Computed values

| Formula | Space group | Case | Method | Theoretical VBM–CBM gap [eV] |
|---|---|---|---|---|
| K2PI5 | I4mm, No. 107 | - | DD-RSH-CAM | 3.19 |
| In3AlSb2As2 | C2, No. 5 | at 2 GPa | HSE | 0.99 |